Q: What does HSE06+D3 give for C5H5FBrN (P21/m) (at 1.5 GPa)?
A: The lattice constant a is 6.431 Å, the lattice constant b is 5.808 Å, the lattice constant c is 8.014 Å, the density is 2.034 g/cm³, the mean distance to the nearest neighbour is 1.188 Å and the shortest distance from N to its first shell of neighbours is 1.062 Å.

Q: What does LAK give for B2 RuAl (Pm-3m) (+3% shear strain between [001] and [110])?
A: The density of states within about 0.2 eV of the Fermi level is 0.771 states/eV per atom, the mean Fermi velocity is 5.671 10⁵ m/s, the energy relative to the unstrained cell is 4.901 meV/atom and the shear stress is 3.863 GPa.

Q: What does PET-OMat-S (machine-learned potential) give for Ni6SiGe (P4/mmm) (+2% uniaxial deformation along [100])?
A: The energy relative to the unstrained cell is 2.671 meV/atom and the uniaxial stress, positive in tension is 3.893 GPa.

Task: estimate the r²SCAN+rVV10 result for MnGeO4 (C2/m).
Answer: volume 10.6 Å³ per atom

Q: What does HSE06 give for Hg2Zn2SSe3 (P3m1) ((0001) in-plane biaxial strain of +2.4%, no out-of-plane cell relaxation)?
A: The calculated smallest direct gap is 0.730 eV, the energy relative to the unstrained cell is 10.85 meV/atom and the mean in-plane stress, positive in tension is 2.793 GPa.

Q: What does PBE0 give for Ag2InF5 (Cmcm) (+1% biaxial strain in the (010) plane)?
A: The calculated band gap is 3.70 eV.

Task: estimate the HSE06+D3 result for NbSeSH (R3m) (-1.5% uniaxial deformation along [11-20]).
Answer: volume 15.5 Å³ per atom

Q: What does PBEsol give for α-cristobalite-like CO2?
A: The density is 3.219 g/cm³, the mean distance to the nearest neighbour is 1.374 Å, the lattice constant a is 4.029 Å, the lattice constant c is 5.596 Å and the mean distance from the C site to its 4 nearest neighbours is 1.396 Å.
In experiments on CO2 (cubic, Pa-3), the density is 1.56 g/cm³ (194 K).

Q: What does SG4 give for Al4GaN2As3 (I-4m2)?
A: The lowest optical phonon at the zone centre (negative if imaginary) is 58.86 cm⁻¹.

Task: estimate the r2SCAN result for Mg2HgZnS4 (R3m).
Answer: calculated smallest direct gap 1.492 eV

Q: What does PBEsol give for Sb3Te4 (P63/m)?
A: The volume is 31.9 Å³ per atom.

Q: What does HSE06 give for MgAuAg (I4mm)?
A: The density of states within about 0.2 eV of the Fermi level is 0.260 states/eV per atom and the mean Fermi velocity is 13.47 10⁵ m/s.

Q: What does PBEsol give for Cs4KCuO2S (P4/mmm)?
A: The calculated smallest direct gap is 0.904 eV.

Q: What does r²SCAN+D3(BJ) give for SnHfSe2Te2 (P3m1) (at 6 GPa)?
A: The volume is 25.0 Å³ per atom.

Task: estimate the HSE06 result for Pt5MgP (P4/mmm) (remark: doubtful: it includes the strain energy of another functional's geometry).
Answer: formation energy -0.75 eV per atom

Q: What does r²SCAN+D3(BJ) give for ReMo2S4Se2 (Cm) ((001) in-plane biaxial strain of +0.75%)?
A: The volume is 19.0 Å³ per atom.

Task: estimate the HSE06 result for NbTa4CrB6 (P2/m).
Answer: calculated band gap 0.00 eV

Task: estimate the r2SCAN result for Ga3Mn2 (P-3m1) (magnetic moments reversed on every other (11-20) plane).
Answer: magnetic moment 0.00 μB per atom

Q: What does r2SCAN give for Sc4SeS2 (R-3m)?
A: The calculated band gap is 0.00 eV.

Task: estimate the MACE-MPA-0 (machine-learned potential) result for TiWMn4 (P-3m1).
Answer: lowest optical phonon at the zone centre (negative if imaginary) 64.28 cm⁻¹

Task: estimate the RPA@PBEsol result for SnCo7 (Fm-3m) (remark: doubtful: it includes the strain energy of another functional's geometry).
Answer: formation energy 0.10 eV per atom

Q: What does r²SCAN+D3(BJ) give for C5H5N3S (P-1)?
A: The electron effective mass is 2.43 electron masses.

Task: estimate the r2SCAN result for ScTlRb2Cl6 (P4/mmm).
Answer: formation energy -1.94 eV per atom

Task: estimate the PBEsol result for Co3Ti3Ge2Si (P-62m) (-3% uniaxial deformation along [11-20]).
Answer: volume 12.9 Å³ per atom

Task: estimate the PBEsol result for Ag2KCs3Sb2 (Pm) (remark: doubtful).
Answer: mean electronic relative permittivity 7.276 and long-wavelength refractive index (mean over directions) 2.697

Task: estimate the PET-OMat-S+D3(BJ) (machine-learned potential) result for As4Te2S (R-3m) (remark: doubtful: it relaxed to a cell whose proportions differ from the given one's by over 8%).
Answer: shear modulus (Hill average) 33.65 GPa, Young's modulus (Hill average) 83.90 GPa, elastic constant C11 112.0 GPa, elastic constant C12 33.08 GPa, elastic constant C13 38.58 GPa and elastic constant C33 65.88 GPa

Q: What does r2SCAN give for Pd12Mo (Im-3)?
A: The density of states within about 0.4 eV of the Fermi level is 1.118 states/eV per atom, the shear modulus (Hill average) is 51.69 GPa, the Young's modulus (Hill average) is 141.1 GPa, the elastic constant C11 is 255.3 GPa, the elastic constant C12 is 132.7 GPa and the elastic constant C44 is 46.12 GPa.

Q: What does RPA@r²SCAN give for Sn2NiPd (P4mm)?
A: The formation energy is -0.27 eV per atom.

Task: estimate the SevenNet-l3i5 (machine-learned potential) result for CdSc2SnO6 (R3) (remark: without LO-TO splitting).
Answer: highest zone-center phonon 610 cm⁻¹

Task: estimate the PET-OMAD-S (machine-learned potential) result for Au3PSe4 (I-42m).
Answer: volume 23.8 Å³ per atom

Q: What does MACE-MPA-0 (machine-learned potential) give for Al4RuPt2 (R3m)?
A: The bulk modulus is 146 GPa.

Task: estimate the r2SCAN result for Mo3Zr4 (I4/mmm).
Answer: volume 19.5 Å³ per atom